Task: estimate the r2SCAN+rVV10 result for zincblende GaN with 41.7% In cation substitution (zero stress, one Ga₂₈In₂₀N₄₈ special quasirandom structure (SQS)).
Answer: volume per cation site 25.82 Å3

Task: estimate the r2SCAN+rVV10 result for indium-doped AlN, rocksalt phase, doping level 16.7% of cation sites (zero stress, one Al₄₀In₈N₄₈ special quasirandom structure (SQS)).
Answer: volume per cation site 18.02 Å3

Q: What does r2SCAN+rVV10 give for wurtzite-phase GaN in which arsenic occupies 8.33% of the anion positions (σ = 0, Ga₄₈N₄₄As₄ cell, uniform +P → layered hexagonal → −P switching)?
A: The volume per cation site (TS) is 24.23 Å3, the c/a (TS) is 1.495 and the computed band gap (at the transition state) is 1.41 eV.

Task: estimate the r2SCAN+rVV10 result for undoped tetragonal HfO₂ (P42/nmc) with charge-uncompensated vacancies on 1.56% of O sites (Hf₃₂O₆₃ cell, energetically most favorable orientation of this phase when held to the polar phase's (001) plane at 0% equibiaxial strain).
Answer: volume per cation site 33.07 Å3 and σ∥ (mean in-plane stress, tensile positive) 0.7 GPa

Task: estimate the r2SCAN+rVV10 result for layered hexagonal (held flat) GaN with La on 4.17% of the cation sites (stress-free, one quasi-random Ga46La2N48 cell).
Answer: volume per cation site 22.99 Å3 and c/a axial ratio 1.426

Task: estimate the r2SCAN+rVV10 result for polar orthorhombic (Pca21) HfO2 with La on 6.25% of the cation sites and Ta on 6.25% of the cation sites (stress-free, one quasi-random Hf28La2Ta2O64 cell, uniform polarization reversal through the tetragonal structure).
Answer: volume per cation site (TS) 33.89 Å3 and computed band gap (at the transition state) 4.39 eV

Q: What does r2SCAN+rVV10 give for Sr-doped antipolar orthorhombic Pbca ZrO₂ with 9.38% Sr on the cation sites and 4.69% charge-compensating O vacancies on the O sites (zero stress, one Zr₂₉Sr₃O₆₁ special quasirandom structure (SQS))?
A: The volume per cation site is 34.71 Å3.

Q: What does r2SCAN+rVV10 give for La/W co-doped tetragonal Hf₀.₅Zr₀.₅O₂ (P42/nmc) with 12.5% La and 6.25% W on the cation sites (zero stress, one Hf₁₃Zr₁₃La₄W₂O₆₄ special quasirandom structure (SQS)) (remark: the tetragonal cell is distorted, and is tetragonal only on average)?
A: The volume per cation site is 35.46 Å3.